crystal & space group & system & method & (-/0) acceptor level above the valence band [eV] & (-/0) acceptor level below the conduction band [eV] \\
\hline
RbNaZn2P2 & P-3m1 & Rb vacancy & DD-RSH-CAM & 0.04 & 1.77 \\